First-principles data

InSb-I, -1% [111] uniaxial strain
functional: PET-MAD-S 1.6 (machine-learned potential)
energy relative to the unstrained structure: 0.664 meV per atom
uniaxial stress σ (positive in tension): -0.661 GPa

GaInN8Y6 (C2/m)
functional: PET-OMAD-S (machine-learned potential)
remark: without LO-TO splitting
ω_max(Γ): 582 cm^-1

ordered Si0.5Sn0.5 (P-3m1)
functional: RPBE
⟨vF⟩: 4.569 10⁵ m/s

Cd5S3SeTe (Imm2), under an applied pressure of 2 GPa
functional: PET-MAD-S 1.6 (machine-learned potential)
V/N: 26.9 Å3/atom